DFT-r2SCAN gives cubic In2MnZnF6 (Fm-3m) ((110) plane strained biaxially by +2%, remaining dimensions unchanged) a largest local magnetic moment (spin contribution) of 4.456 μB, a strain energy per atom of 5.895 meV atom⁻¹ and a mean biaxial stress (tension positive) of 3.051 GPa. PBE0+SOC gives Pb2Sn4Te3Se3 (C2/m) a computed bandgap of 0.57 eV.